First-principles data

Crystal & Space group & Theory & Result \\
\hline
Rb3IrF8 & P63mc, No. 186 & r2SCAN meta-GGA & avg. Bader vol. (Rb) 25.2 Å^3; avg. Bader vol. (Ir) 10.9 Å^3; avg. Bader vol. (F) 15.0 Å^3 \\
Na2BaUF8 & P1, No. 1 & r2SCAN+U & avg. Bader vol. (Na) 8.7 Å^3; avg. Bader vol. (Ba) 23.5 Å^3; avg. Bader vol. (U) 16.0 Å^3; avg. Bader vol. (F) 16.5 Å^3 \\
CdAu2O4 & I41/a, No. 88 & r2SCAN meta-GGA & avg. Bader vol. (Cd) 14.2 Å^3; avg. Bader vol. (Au) 15.1 Å^3; avg. Bader vol. (O) 11.2 Å^3 \\
CoMnSc2O6 & P21/c, No. 14 & r2SCAN+U & avg. Bader vol. (Co) 8.5 Å^3; avg. Bader vol. (Mn) 6.5 Å^3; avg. Bader vol. (Sc) 8.4 Å^3; avg. Bader vol. (O) 11.4 Å^3 \\